Calculated properties

HSE12s predicts that $\mathrm{Mg_{Zr}}$ in CdI2-type ZrTe$_{2}$ (1 out of 9) (remark: doubtful) has an electronic DOS in a window of about ±0.4 eV centered on the Fermi energy of 0.225 states/eV per atom.
LAK predicts that Ba2SrAl2SnO9 (P-3m1) has an electronic DOS in a window of about ±0.4 eV centered on the Fermi energy of 0.704 states/eV per atom.
r2SCAN+SOC predicts that $\mathrm{Mo_{Te}}^{0}$ (3-fold site) in MoSn$_{3}$S$_{4}$Te$_{4}$ (Cm) (simulation box of 24 atoms) has an electronic DOS in a window of about ±0.4 eV centered on the Fermi energy of 0.356 states/eV per atom.
DFT (r2SCAN) gives $\mathrm{Ge_{Pd}}^{0}$ in Pt$_{2}$PdGe (Fmmm) (simulation box of 32 atoms) an electronic DOS in a window of about ±0.4 eV centered on the Fermi energy of 0.390 states/eV per atom.